DFT results

Formula; Symmetry; System; observed; Theory; Remark; Result
rhombohedral Ga3AlN3P; R3m; -; -; MACE-MPA-0 (machine-learned potential); without LO-TO splitting; highest phonon wavenumber at q = 0 (without LO–TO splitting) 499 cm-1
Cs2KRbPt2C4; Cm; -1% biaxial strain in the (010) plane; -; GGA-PBEsol; -; calculated bandgap 1.1 eV
InSe; Pnnm; -; InSe (γ, R3m): thermal conductivity = 10.42 W/(m K) (in the basal plane); PET-OMAD-S (machine-learned potential); doubtful: it relaxed to a cell whose proportions differ from the given one's by over 8%; "lattice thermal conductivity (κ_xx + κ_yy + κ_zz)/3 at room temperature 2.412 W/m-K; isotopically pure lattice thermal conductivity κ_pure at room temperature, averaged over x, y and z 2.436 W/m-K"
cubic FeTaF6; Fm-3m; -; -; PBEsol+SOC; -; "density of states within about 0.2 eV of the Fermi energy 0.615 states/eV per atom; maximum atom-resolved spin moment 3.436 Bohr magnetons; maximum absolute local orbital moment 0.153 Bohr magnetons"
monoclinic Sr2Zn3CdO6; C2; -; -; HSE06 hybrid DFT; -; calculated smallest valence-to-conduction band gap at the same k-point 2.467 eV
orthorhombic Co10TiAl; Imm2; -; -; PET-OMat-S (machine-learned potential); -; "isotropic shear modulus μ (Hill approximation) 72.00 GPa; Hill-averaged Young's modulus 189.2 GPa; frequency of the highest optical mode at Γ in the computed cell 344.5 cm-1; enthalpy of mixing ΔH_mix from the P-62m end members Co5Al and Co5Ti 2.245 meV/atom; Voigt-Reuss-Hill Poisson ratio ν_VRH 0.314; longitudinal sound velocity v_l (polycrystalline) 5.703 km s⁻¹"
monoclinic silicon(IV) oxide; Cc; +0.8% isotropic strain within the (010) plane; -; non-SCC DFTB (tight binding); -; "elastic strain energy 0.432 meV/atom; mean in-plane stress (negative in compression) 0.607 GPa"
tetragonal TaCoGe; P4/nmm; uniaxially strained by +1.5% along [001]; -; r2SCAN+SOC; -; "density of states within about 0.2 eV of the Fermi energy 0.384 states/eV per atom; elastic strain energy 2.949 meV/atom; σ_uniaxial (tensile > 0) 4.402 GPa"